[LAK on r²SCAN geometries] non-crystalline In-Ga oxide of metal composition In:Ga = 3:1, O atom (bonded to 4 In; 3.98 Å from the defect) (the lower in coupling of 2 such) at interstitial H (charge +1; as a hydroxyl; nearest metals In at 2.6 Å, In at 2.6 Å, In at 2.6 Å, In at 2.8 Å and In at 3.2 Å) (remark: such values missed their lab check; a learned potential made the glass; includes a lasting rearrangement of the glass): oxygen-17 quadrupolar coupling C_Q = -2.22 MHz
[harmonic transition-state theory on rev-vdW-DF2] Cl transfer from adsorbed TiCl₄ to the surface, leaving adsorbed TiCl₃, on Si-terminated C54-TiSi₂(111) already bearing 8.8 CH₃ per square nanometer, 1.36 nm² cell (remark: this method missed its lab check on clean surfaces' barriers; the surface itself rearranges; may include a further rebuilding of the surface; may be too fast, as any rise to the separated fragments isn't counted): log10 γ (reaction probability per gas-phase collision with the surface, no blocking by the layer, 300 °C) = -13.6
[r²SCAN+rVV10 on r²SCAN geometries] amorphous SiO₂ with 4.1 Si-CH₃ per nm², recoil ejection of Si(CH3) from the surface, kick along the outward normal to the group Si(CH3) as a whole, which has 3 Si-O bonds to the surface and whose Si lies 2.25 Å below the highest atom, 1.45 nm² cell at 0 K (remark: not checked against measurements; a learned potential made the glass): energy required to fully detach neutral Si(CH₃) without re-optimisation of either fragment = 15.59 eV
[LAK on r²SCAN geometries] non-crystalline In-Zn oxide of metal composition In:Zn = 2:1, O atom (bonded to 3 In and 1 Zn; 3.92 Å from the defect) at interstitial H (charge -1; as a hydroxyl; nearest metals In at 2.4 Å, In at 2.7 Å, In at 2.7 Å, In at 3.3 Å and In at 3.4 Å) (remark: such values missed their lab check; a learned potential made the glass; it may ionize in a larger cell; metals trap two of the electrons, and in HSE06 such forms are almost never as stable as charge +1): oxygen-17 quadrupolar coupling C_Q = -0.90 MHz